Computed values

[BEEF-vdW] A15 V3Au (Pm-3n): bulk elastic modulus = 185 GPa
[rev-vdW-DF2] L12 Cu3Au (Pm-3m): density of electronic states g(E) within roughly 0.2 eV on either side of the Fermi level = 0.290 states/eV per atom, isotropic shear modulus μ (Hill approximation) = 48.92 GPa, Hill Young's modulus EH = 132.5 GPa, elastic stiffness constant C11 = 189.8 GPa, elastic stiffness constant C12 = 131.5 GPa, elastic stiffness constant C44 = 69.15 GPa; vs measured: C11 = 190.7 GPa (fcc, single crystal, ordered), C12 = 138.3 GPa (fcc, single crystal, ordered), C44 = 66.3 GPa (single crystal); Cu3Au (fcc, Fm-3m): Young's modulus = 114.74 GPa (polycrystal)